Relaxed structures from a DFT study of these cases:
- bulk polar (Pca21) HfO2; stress-free
- bulk bcc W; stress-free
- a shorted capacitor of polar (Pca21) HfO2 (001) between W(110) electrodes; 8 cation planes thick, bcc W strained to fit the film, abrupt single-domain model

They can include metastable forms, forms that only their symmetry keeps from distorting, and reference structures, such as a clean host or a free molecule. Many lattices were held, and may come from another functional. Learned potentials proposed many of the starting structures, and made any amorphous part.

A periodic stack of film and electrode (48 Hf, 3 N, 93 O and 55 W atoms), relaxed in r2SCAN+rVV10 with its third lattice vector free:
199
Lattice="5.2214 0 0 0 15.0354 0 -1.5071 -5.713 31.6109" pbc="T T T"
Hf 5.062 4.983 0.027
O 0.784 1.577 0.562
O 3.354 5.958 0.638
O 3.348 10.983 0.657
O 0.758 11.579 0.733
O 3.44 0.971 0.793
O 0.816 6.558 0.781
O 1.415 3.928 1.067
O 3.97 8.541 1.117
O 1.367 9.024 1.135
O 4.011 3.575 1.173
O 3.965 13.546 1.155
O 1.359 14.046 1.158
Hf 0.157 2.531 2.394
Hf 2.738 4.949 2.416
Hf 0.151 7.631 2.438
Hf 2.756 9.969 2.409
Hf 0.156 12.616 2.438
Hf 2.776 -0.126 2.466
O 1.898 1.58 3.14
O 4.492 5.923 3.127
O 4.516 0.901 3.208
O 1.886 6.61 3.19
O 4.509 10.935 3.157
O 1.903 11.636 3.185
O 1.17 3.929 3.632
O 3.784 3.572 3.669
O 3.801 8.59 3.671
O 1.201 8.979 3.679
O 3.825 13.576 3.719
O 1.209 13.979 3.714
Hf 2.428 2.584 4.935
Hf -0.194 4.922 4.922
Hf -0.189 9.944 4.949
Hf -0.182 -0.097 4.988
Hf 2.424 7.609 4.951
Hf 2.419 12.614 4.98
O 3.289 5.904 5.647
O 0.666 6.62 5.641
O 3.291 0.901 5.693
O 0.69 1.595 5.682
O 3.286 10.922 5.667
O 0.673 11.637 5.685
O 1.372 -1.051 6.25
O 3.989 3.551 6.197
O 1.376 3.953 6.188
O 3.982 8.573 6.199
O 1.369 8.975 6.2
O 3.979 13.582 6.251
Hf 2.77 -0.087 7.502
Hf 0.154 2.591 7.47
Hf 2.77 4.918 7.453
Hf 0.15 7.595 7.451
Hf 2.759 9.937 7.466
Hf 0.161 12.619 7.499
O 4.521 5.888 8.15
O 1.914 6.627 8.13
O 4.509 0.903 8.227
O 1.893 1.596 8.215
O 4.518 10.918 8.163
O 1.907 11.64 8.202
O 3.814 3.545 8.724
O 1.208 3.952 8.736
O 3.818 8.568 8.709
O 1.206 8.969 8.705
O 3.822 -1.449 8.782
O 1.211 -1.049 8.78
Hf -0.186 -0.093 10.034
Hf 2.425 2.599 10.005
Hf -0.198 4.918 9.98
Hf 2.42 7.595 9.956
Hf -0.18 9.938 9.964
Hf 2.419 12.628 10.026
O 3.25 5.87 10.628
O 0.644 6.644 10.61
O 3.286 10.915 10.65
O 0.668 11.643 10.72
O 3.303 0.917 10.786
O 0.694 1.587 10.76
O 3.978 3.543 11.242
O 3.977 8.571 11.21
O 1.362 8.976 11.204
O 3.987 -1.448 11.324
O 1.376 -1.04 11.317
O 1.361 3.947 11.277
Hf 2.76 9.937 12.445
Hf 0.135 2.592 12.529
Hf 2.768 4.945 12.493
Hf 0.157 7.598 12.455
Hf 2.781 -0.08 12.573
Hf 0.192 12.614 12.557
O 4.572 5.841 13.048
O 1.938 6.69 13.052
O 4.504 10.918 13.184
O 1.971 11.672 13.182
O 1.868 1.584 13.35
O 4.504 0.912 13.369
O 3.81 3.537 13.741
O 3.803 8.566 13.714
O 1.218 9.011 13.704
O 1.2 3.963 13.818
O 3.87 -1.459 13.867
O 1.258 -1.026 13.869
Hf -0.225 5.01 14.978
Hf 2.355 7.646 14.981
Hf -0.218 9.863 14.957
Hf 2.436 -2.45 15.08
Hf -0.196 -0.17 15.132
Hf 2.401 2.693 15.062
O 3.129 5.849 15.372
O 0.531 6.791 15.426
O 0.746 11.54 15.538
O 3.503 11.085 15.935
O 3.614 1.204 15.998
O 1.045 1.273 16.104
O 3.884 3.697 16.181
O 3.862 8.556 16.218
O 1.294 9.098 16.249
O 3.85 -1.351 16.432
O 1.235 -1.278 16.401
O 1.222 3.864 16.411
Hf -0.01 -2.803 17.402
Hf 2.401 0.063 17.402
Hf -0.227 2.455 17.396
Hf 2.758 5.105 17.413
Hf 0.128 7.745 17.446
Hf 2.796 9.862 17.555
O 2.018 7.006 17.664
O -0.591 5.881 17.753
N -0.489 10.257 18.439
O 4.11 0.691 18.488
N 1.912 11.616 18.48
N 3.614 3.507 18.718
W 3.729 -3.362 19.817
W 1.932 7.379 19.796
W 1.188 10.158 19.842
W 1.137 -2.041 19.897
W 0.629 0.679 19.869
W 2.925 1.955 19.936
W -0.444 6.129 19.911
W 3.488 -0.754 19.998
W 4.169 8.772 19.964
W 0.072 3.436 20.077
W 2.458 4.612 20.126
W 2.363 -2.81 22.118
W -0.447 -1.424 22.131
W 1.943 -0.05 22.132
W 3.324 6.766 22.134
W 0.478 8.131 22.097
W 2.825 9.511 22.093
W -0.013 10.889 22.108
W -0.894 1.309 22.162
W 1.468 2.645 22.219
W 3.835 4.03 22.232
W 0.954 5.431 22.19
W 3.799 -3.492 24.343
W 1.896 7.468 24.336
W -0.957 8.828 24.311
W 1.408 10.179 24.34
W 0.97 -2.126 24.355
W 3.348 -0.766 24.356
W 0.493 0.595 24.392
W 2.87 1.964 24.4
W 0.028 3.336 24.403
W 2.387 4.72 24.397
W -0.469 6.093 24.36
W 3.337 6.771 26.548
W 0.476 8.122 26.543
W -0.001 -4.17 26.572
W 2.371 -2.841 26.598
W -0.483 -1.483 26.574
W 1.901 -0.099 26.589
W -0.933 1.303 26.627
W 1.433 2.659 26.626
W 3.792 4.026 26.638
W 0.936 5.387 26.568
W 2.834 9.504 26.569
W -0.889 8.838 28.638
W 3.383 -0.76 28.716
W 0.574 0.552 28.669
W 2.33 4.801 28.733
W 1.861 7.357 28.654
W 1.436 -4.94 28.847
W 0.912 -2.271 28.808
W -0.016 3.44 28.829
W -0.561 6.06 28.838
W 3.715 -3.646 28.853
W 2.846 1.869 28.892
O -0.177 -0.823 30.08
O 2.597 -2.05 30.215
O 1.808 3.408 30.222
O -0.842 7.639 30.36
O 1.724 8.537 30.389
O -0.939 2.58 30.458
Hf 0.898 1.898 31.51
Hf 3.517 4.27 31.536
Hf 0.873 6.923 31.525
Hf 3.492 9.218 31.482
Hf 1.035 -3.203 31.578

A periodic stack of film and electrode (48 Hf, 3 N, 93 O and 55 W atoms), relaxed in r2SCAN+rVV10 with its third lattice vector free:
199
Lattice="5.2214 0 0 0 15.0354 0 -1.5825 2.6318 31.7586" pbc="T T T"
Hf 5.032 14.911 0.052
O 0.714 1.601 0.648
O 3.29 5.934 0.642
O 0.698 6.648 0.621
O 3.339 10.991 0.621
O 0.724 11.677 0.636
O 3.295 0.912 0.706
O 1.331 4.014 1.052
O 3.99 8.622 1.109
O 3.942 3.548 1.183
O 1.374 9.028 1.188
O 3.951 13.584 1.253
O 1.361 13.994 1.254
Hf 0.144 2.592 2.442
Hf 2.744 4.947 2.443
Hf 0.151 7.629 2.434
Hf 2.785 9.984 2.442
Hf 0.173 12.639 2.509
Hf 2.763 14.965 2.519
O 1.906 1.653 3.14
O 4.498 5.921 3.107
O 1.892 6.655 3.118
O 4.541 10.922 3.129
O 4.531 0.901 3.161
O 1.927 11.672 3.157
O 3.811 3.577 3.693
O 1.197 3.991 3.651
O 3.821 8.585 3.669
O 1.214 9.001 3.693
O 3.841 13.589 3.753
O 1.223 14.015 3.756
Hf 2.42 2.619 4.973
Hf -0.199 4.948 4.955
Hf 2.417 7.635 4.959
Hf -0.179 9.951 4.974
Hf 2.425 12.641 5.017
Hf -0.189 14.965 5.02
O 3.263 0.9 5.647
O 0.66 1.655 5.642
O 3.269 5.913 5.617
O 0.658 6.664 5.617
O 3.278 10.919 5.638
O 0.658 11.673 5.65
O 3.971 3.573 6.214
O 1.357 4 6.198
O 3.972 8.579 6.207
O 1.363 9.004 6.216
O 3.966 13.593 6.262
O 1.356 14.017 6.262
Hf 0.155 2.621 7.489
Hf 2.767 4.944 7.477
Hf 0.157 7.629 7.48
Hf 2.77 9.957 7.49
Hf 0.163 12.644 7.521
Hf 2.771 14.968 7.522
O 1.923 1.661 8.141
O 4.53 5.907 8.128
O 1.922 6.668 8.126
O 4.535 10.918 8.145
O 4.539 0.894 8.15
O 1.929 11.682 8.153
O 3.83 3.569 8.732
O 1.223 3.998 8.726
O 3.835 8.58 8.73
O 1.222 9.007 8.73
O 3.842 13.591 8.771
O 1.231 14.021 8.776
Hf 2.42 2.616 10.003
Hf -0.193 4.94 9.992
Hf 2.421 7.632 9.99
Hf -0.186 9.961 10.003
Hf 2.423 12.65 10.034
Hf -0.191 14.964 10.033
O 3.256 0.882 10.647
O 0.647 1.669 10.634
O 3.262 5.902 10.634
O 0.649 6.675 10.625
O 3.262 10.911 10.641
O 0.651 11.692 10.656
O 3.965 3.564 11.249
O 1.349 3.999 11.246
O 3.961 8.58 11.247
O 1.358 9.01 11.243
O 3.963 13.584 11.288
O 1.351 14.026 11.302
Hf 0.162 2.61 12.513
Hf 2.772 4.934 12.499
Hf 0.157 7.629 12.488
Hf 2.772 9.963 12.509
Hf 0.175 12.647 12.547
Hf 2.788 14.976 12.546
O 1.961 1.703 13.097
O 4.54 5.896 13.123
O 1.925 6.675 13.114
O -0.65 10.88 13.108
O 1.963 11.716 13.134
O -0.638 15.883 13.11
O 3.84 3.555 13.766
O 1.228 4.015 13.77
O 3.847 8.56 13.774
O 1.238 9.005 13.75
O 3.874 13.571 13.811
O 1.265 14.043 13.847
Hf 2.384 2.66 15.01
Hf -0.219 4.953 15.007
Hf 2.403 7.58 14.987
Hf -0.194 9.926 14.983
Hf 2.427 12.663 15.053
Hf -0.189 14.977 15.052
O 0.615 1.715 15.502
O 3.27 10.89 15.549
O 0.638 11.706 15.547
O 3.215 15.914 15.492
O 3.203 5.844 15.582
O 0.608 6.674 15.624
O 3.923 3.541 16.311
O 1.258 4.063 16.332
O 3.899 8.607 16.333
O 1.335 8.91 16.268
O 3.907 13.66 16.338
O 1.307 13.969 16.475
Hf 0.16 2.639 17.495
Hf 0.103 7.68 17.515
Hf 2.69 9.944 17.48
Hf 0.028 12.524 17.469
Hf 2.766 15.134 17.455
Hf 2.8 4.796 17.559
O 2.097 1.984 17.772
O -0.5 15.786 17.809
O 0.794 10.698 17.909
O 3.343 11.798 17.946
O 4.121 6.195 18.006
O 1.494 6.296 18.364
W 2.118 2.23 19.884
W 0.735 10.347 19.918
W -0.343 15.785 19.908
W 3.198 11.795 19.962
W -0.79 3.566 20.073
W 1.529 4.914 20.075
W 4.058 6.307 20.072
W 1.335 7.67 20.058
W 3.656 9.019 20.091
W 0.262 13.14 20.234
W 2.581 14.472 20.205
W 0.698 2.859 22.211
W 3.06 4.241 22.243
W 2.153 9.716 22.248
W 3.548 16.556 22.228
W 0.236 5.63 22.27
W 2.613 6.973 22.277
W -0.213 8.351 22.268
W -0.7 11.053 22.279
W 1.67 12.394 22.288
W 4.028 13.804 22.285
W 1.176 15.225 22.264
W 2.13 2.212 24.445
W -0.248 15.863 24.439
W -0.724 3.565 24.45
W 1.654 4.931 24.481
W -1.189 6.296 24.502
W 1.19 7.666 24.505
W 3.558 9.008 24.5
W 0.711 10.378 24.482
W 3.094 11.744 24.477
W 0.254 13.123 24.475
W 2.614 14.496 24.465
W 0.709 2.886 26.654
W 3.111 4.262 26.699
W 0.23 5.626 26.72
W -0.241 8.34 26.731
W 2.131 9.702 26.715
W -0.729 11.078 26.666
W 1.642 12.432 26.698
W -1.199 13.793 26.69
W 1.197 15.162 26.654
W 3.563 16.552 26.667
W 2.6 6.975 26.756
W 2.147 17.187 28.723
W -0.246 15.813 28.767
W -0.613 3.591 28.902
W 1.636 4.857 28.902
W 3.49 9.069 28.946
W 0.645 10.398 28.872
W 3.16 11.815 28.916
W 0.294 13.229 28.885
W 2.595 14.479 28.904
W -1.246 6.419 28.993
W 1.098 7.603 29.011
O 2.867 3.551 30.076
N 2.352 10.39 30.171
N -0.323 11.754 30.244
N 2.22 6.278 30.288
O 2.416 16.014 30.483
O -0.257 16.905 30.502
Hf 0.872 5.219 31.739
Hf 3.387 7.6 31.711
Hf 0.834 10.274 31.721
Hf 3.539 12.627 31.725
Hf 0.862 15.306 31.715
